First-principles data

| compound | case | theory | remark | Fermi level, counted upwards from the conduction band minimum, at which the ion takes two electrons and parts into a neutral O vacancy and a distant ion (charge +1) [eV] |
|---|---|---|---|---|
| one Cl atom replacing one O atom in amorphous Ga-Zn oxide (Ga:Zn atomic ratio 1:2) | O site originally coordinated by four Zn atoms at 1.90, 1.92, 1.95 and 2.04 Å | HISS | a learned potential made the glass; not checked against measurements; one site in one model; may include the glass's own relaxation; includes a lasting rearrangement of the glass | -0.66 |
| substitutional Cl at the O site in a-InGaZnO with In:Ga:Zn = 1:1:4 | average over sites | HSE06 (relaxed in HSE06) | a learned potential made the glass; not checked against measurements; the sites that gave a value needn't be typical | 0.27 |
| one F atom replacing one O atom in amorphous Ga-Zn oxide (Ga:Zn atomic ratio 1:1) | where the host O had one 1.91 Å bond to Ga and three bonds to Zn of 1.98, 2.00 and 2.02 Å | DD-PBE0 | a learned potential made the glass; not checked against measurements; one site in one model | 0.27 |
| substitutional Cl at the O site in a-InGaZnO with In:Ga:Zn = 3:1:1 | O site, d(O–Zn) = 2.00, 2.06 Å and d(O–In) = 2.12, 2.21 Å in the pristine structure | DFT-HSE06 | a learned potential made the glass; not checked against measurements; one site in one model | 0.82 |
| substitutional F at the O site in a-InGaZnO with In:Ga:Zn = 1:4:1 | O site, first coordination shell in the undefected structure: 3 Ga at 1.83, 1.87, 1.97 Å | DD-PBE0 | a learned potential made the glass; not checked against measurements; one site in one model | -0.05 |
| one Cl atom replacing one O atom in amorphous In-Ga oxide (In:Ga atomic ratio 1:5) | O site, first coordination shell in the undefected structure: 3 Ga at 1.83, 1.95, 1.95 Å | HSE06 (relaxed in HSE06) | a learned potential made the glass; not checked against measurements; one site in one model; includes a lasting rearrangement of the glass | 1.01 |
| Cl_O defect in amorphous InGaZnO₄ with a low mass density of 4.75 g cm⁻³ | O site, original bond lengths Ga–O 1.88 Å, Zn–O 2.01 Å, In–O 2.26 and 2.45 Å | HSE06 (relaxed in HSE06) | a learned potential made the glass; not checked against measurements; one site in one model | -0.21 |